Task: estimate the harmonic phonons (r2SCAN+U, with PBEsol+U's Born charges) result for alpha-NaFeO2 (space group No. 166).
Answer: lowest optical phonon at Γ (negative if imaginary) by r2SCAN+U 176 cm⁻¹, highest phonon at Γ without the LO shift by r2SCAN+U 550 cm⁻¹, lowest phonon among the waves that double the cell (negative if imaginary) by r2SCAN+U 86 cm⁻¹, most imaginary phonon (negative, or 0 if there is none) by r2SCAN+U 0 cm⁻¹, top of the phonon spectrum by r2SCAN+U 586 cm⁻¹ and mean phonon frequency by r2SCAN+U 326 cm⁻¹

Task: estimate the r2SCAN result for CaMg6ZrB4 (space group P3m1).
Answer: width of the hyperbolic range of photon energy 0.00 eV, chroma C* 2, lightness L* 89, redness a* -1, yellowness b* 2 and least plasma energy over polarisations 1.43 eV